First-principles data

Ag₄(SO₄)Te [P2₁3] by r2SCAN -> mean on site force constant (Ag) 63 N/m, mean on site force constant (Te) 105 N/m, mean on site force constant (S) 1112 N/m, mean on site force constant (O) 321 N/m
Cs₃MnO₃ [P1̄] by PBEsol+U -> electronic permittivity 3.99, ionic permittivity 7.15, refractive index 2.00, birefringence 0.198, reflectance below the gap 0.111, electronic polarisability 19.2 Å³ per formula unit
YAuO₃ [P2₁/m] by r2SCAN -> mean on site force constant (Y) 217 N/m, mean on site force constant (Au) 457 N/m, mean on site force constant (O) 211 N/m
rocksalt LaN [Fm3̄m] by r2SCAN + SOC (remark: The undoped crystal's own electrons and holes change the coefficient by 10 μV/K or more up to 10¹⁹ per cm³ at 300 K, up to 10²⁰ at 600 K and up to 10²⁰ at 900 K, and the second set's often at heavier doping and lower temperature too. Those values, of which some even have their sign reversed, hang on the gap, and on giving electrons and holes the same relaxation time. r2SCAN usually makes a gap too narrow. HSE06 gives these bands a gap of 0.65 eV) -> undoped conductivity over relaxation time (300 K) 0.36 ×10¹⁸ per Ω m s, undoped conductivity over relaxation time (600 K) 3.1 ×10¹⁸ per Ω m s, undoped conductivity over relaxation time (900 K) 8.4 ×10¹⁸ per Ω m s
Zn₃MnS₄ [P3m1], at 600 kelvin by r2SCAN -> lattice thermal conductivity within one 100 nm grain (a) 4.8 W/(m K), lattice thermal conductivity within one 100 nm grain (b) 4.8 W/(m K), lattice thermal conductivity within one 100 nm grain (c) 3.8 W/(m K)
Co(BF₄)F [C2/c] by r2SCAN+U -> nearest neighbours (B–F) 1.40 Å, nearest neighbours (Co–F) 1.92 Å
ordered TiGe₁.₅Si₀.₅ [C222₁] by r2SCAN (remark: without LO-TO splitting) -> top optical phonon 360 cm⁻¹
Ba₃NF₃ [P2₁/m], p-type carriers by r2SCAN + SOC (remark: The undoped crystal's own electrons and holes change the coefficient by 10 μV/K or more up to 10¹⁸ per cm³ at 900 K, and the second set's often at heavier doping and lower temperature too. Those values hang on the gap, and on giving electrons and holes the same relaxation time. r2SCAN usually makes a gap too narrow. HSE06 gives these bands a gap of 2.27 eV) -> Seebeck coefficient at 300 K (doping 1e+18 per cm³) 723 μV/K, Seebeck coefficient at 300 K (doping 1e+19 per cm³) 525 μV/K, Seebeck coefficient at 300 K (doping 1e+20 per cm³) 327 μV/K, Seebeck coefficient at 300 K (doping 1e+21 per cm³) 138 μV/K
delafossite CuRhO₂ by r2SCAN -> electronic permittivity 9.72, ionic permittivity 1.58, refractive index 3.12, birefringence 0.273, reflectance below the gap 0.264, electronic polarisability 8.31 Å³ per formula unit
Y₂TeS₂ [Immm] by r2SCAN+rVV10 -> volume 29.9 Å³ per atom
La₃MnS₆ [Cmc2₁], at 300 kelvin by r2SCAN+rVV10 -> lattice thermal conductivity (a) 1.7 W/(m K), lattice thermal conductivity (b) 1.6 W/(m K), lattice thermal conductivity (c) 1.9 W/(m K)
Si₂(CN₂)N₂ [Aea2] by r2SCAN -> strongest infrared line 2333 cm-1, strongest infrared line's intensity 5114 km/mol, total infrared intensity 12586 km/mol, highest polar longitudinal frequency 2478 cm-1